Crystal  Symmetry  Case  Theory  Remark  Result
Zr at the Σ19 (331)[1-10] symmetric tilt grain boundary in fcc Cu  -  substituting on the most open Cu site, one solute atom per 1.11 nm²  r²SCAN  this method missed its lab check  segregation energy ΔE_seg from a bulk Cu substitutional site (negative if bound) -0.73 eV
a-SiO2 between two TiN(001) contacts (1.7 extra O/nm²)  -  added O atom (bonded to 6 Ti at 2.15 to 2.27 Å; 4.2 Å into the electrode from the electrode's outer plane) at O on N's site (4.2 Å into the electrode from the electrode's outer plane) in a stack  r2SCAN ΔSCF  atoms' shifts narrowly missed their lab check; one small model of the interface  Fermi-level-referenced O 1s binding energy (calibrated with one measured line) 531.55 eV
As dangling bond (backed by two Ga) with added F near the interface of Al2O3 on As-terminated GaAs(001)  -  0.7 Å below the upper Al2O3/As-terminated GaAs(001) interface (interface 1), in the GaAs  HSE06  one site in one model; shallow levels aren't counted; a lower structure may be missing; the passivant doesn't stay bonded at the defect; the defect moves or rebonds away from this site  sole stable charge state within the GaAs band gap 0.00 e
OH* + * → H* + O* on Rh(100), with * a surface site  -  -  RPBE//rev-vdW-DF2  not checked against measurements  reaction energy for separately adsorbed reactants and products 0.17 eV
cobalt on Al sites in the RuAl(110) / Si-terminated 3C-SiC(111) coincidence interface  -  one solute per 1.64 nm² of interface, lattice-matched at 13:20 surface cells with a 16.1° twist, mismatch strain of 0.8% and -1.3% taken up by SiC  r²SCAN  this method missed its lab check; an idealized interface, with no sites tried inside the SiC; includes a transfer of charge that parted faces wouldn't have  Rice-Wang change in work of separation per solute atom, solute on the SiC fracture surface (negative if embrittling) 2.29 eV; change in work of separation per unit area, solute on the SiC fracture surface 0.22 J/m²
wurtzite AlN  -  technetium at the aluminum position (Tc_Al), total magnetization (μB): 5 for q = -1, 4 for q = -2  HISS  such values missed their lab check  photoluminescence linewidth at 0 K for recombination of a valence-band hole with the defect in charge state -2 0.49 eV
a-In–Ga–Zn–O with cation ratio In:Ga:Zn = 4:2:3  -  Zn atom (bonded to 4 O; 2.55 Å from the defect) at an O vacancy with one H 3.4 Å away (charge -1; as H on metal; the missing O was bonded to 1 In, 1 Ga and 2 Zn; the metals nearest to the vacant site are In at 1.4 Å, In at 2.1 Å, In at 2.1 Å, Zn at 3.0 Å and Ga at 3.4 Å)  HSE06 on r2SCAN geometries  such values missed their lab check; a learned potential made the glass; metals trap two of the electrons, and in HSE06 such forms are almost never as stable as charge +1  ⁶⁷Zn NQCC (C_Q) 45.9 MHz
SiTi  No. 62  vacancy-assisted osmium migration, Ti-site substitution plus Ti vacancy, b < c < a cell convention, element-rich limits at the elemental phases or spontaneous vacancy onset, ignoring other compounds  optB86b-vdW on r2SCAN geometries  the same calculation in r2SCAN missed its lab check; diffusion in real samples may be far faster  Ea for diffusion, equilibrium cv, Ti-rich 5.96 eV; Ea for diffusion, equilibrium cv, Si-rich 4.42 eV
α-cristobalite SiO2(101) with 4.9 single silanols per nm²  -  reaction O-Ti(OMe)3* + H2O → O-Ti(OH)(OMe)2* + MeOH (co-reactant's ligand exchange; following O-H* + Ti(OMe)4 → O-Ti(OMe)3* + MeOH; the grafted Ti is bonded to one O and one OH of the surface), 1.63 nm² cell  r2SCAN+rVV10  -  highest occupied orbital energy E_HOMO of the unreacted slab (vacuum level at zero) -6.81 eV; position of the initial slab's lowest empty electronic state relative to E_vac -2.48 eV; μz(TS) − μz(initial surface) per cell with z pointing out of the surface 0.26 e Å
N(CH3)2* + SiBr2* formation from SiBr2N(CH3)2* on the (210) plane of HfSi with a terminating Si layer (unit cell edges b < c < a)  -  -  harmonic transition-state theory on r2SCAN+rVV10//rev-vdW-DF2  the same calculation in rev-vdW-DF2 missed its lab check on barriers; a bond is so stretched that an adsorbate may be little more than its pieces; the barrier may be far too high, as the path may not begin at the reactant's lowest pose  200 °C forward rate constant, log10(k/s⁻¹) 1.2; 300 °C forward rate constant, log10(k/s⁻¹) 3.3; 400 °C forward rate constant, log10(k/s⁻¹) 4.8
Cl-terminated Si(100)-(2×1) (one Cl per dimer atom)  -  one impact of a neutral 25 eV Xe atom, normal incidence, impact parameter 1.91 Å to Si (1.2 Å below the top) and 0.14 Å to another Si (2.5 Å below the top), slab at 0 K, at the instant of peak force on the projectile  r²SCAN  not checked against measurements; one trajectory, not a mean  E_pot − E_pot(slab at rest, projectile at ∞) 9.38 eV
amorphous SiBCN with 8% H (modelled as Si28B24N54C8H10)  -  reaction B-N + HBr → B-Br + H-N of one molecule with one B-N bond, at one 1.44 Å bond picked as typical, with the attacked B bonded to 2 N and 1 C, and the leaving N to 2 B and 1 Si at angles of 98° and 129° to the bond, with the molecule beside it, before it reacts  r2SCAN+rVV10  the glass is a bond-switching model  Bader atomic charge Q of the attacked boron centre 2.07 e; q_Bader(leaving N) -2.28 e; Bader charge on the Br atom of the molecule -0.12 e; Bader charge of the transferred hydrogen 0.15 e